Computed values

Si(100)-(2×1):Cl with one Cl per dimer atom, reaction Ge2H6 → GeH2(GeH3)* + H* (opening one of the surface's Si-Si bonds), simulation cell cross-section 1.18 nm²
functional: r²SCAN+rVV10
Ge–Si separation at the saddle point for the bond that forms: 2.70 Å
H–Si separation at the saddle point for the bond that forms: 2.05 Å
dTS(Ge–H) of the bond cleaved in the reaction: 1.89 Å
transition-state distance of the cleaved Si-Si bond: 2.82 Å
minimum possible magnitude of the transition state's imaginary frequency: 828 1/cm